Simulation summary

interstitial C near the SiO2/4H-SiC interfaces on both polar faces, depth 6.8 Å in 4H-SiC, interface 1, (0001) Si-face 4H-SiC against SiO2, 1 C + 2 Si coordinated (charge +2), 1 C + 3 Si coordinated (charge -2) by hybrid DFT (HSE06) (remark: one site in one model; a lower state of another sort isn't counted; this method missed its lab check) → thermodynamic transition level ε(+2/+1) relative to the 4H-SiC valence band maximum 0.96 eV, E_C − E(+2/+1) for 4H-SiC 2.17 eV, (+2/+1) charge transition level above the VBM of amorphous SiO2 3.03 eV, depth of the (+2/+1) defect level below the conduction band edge of amorphous SiO2 4.44 eV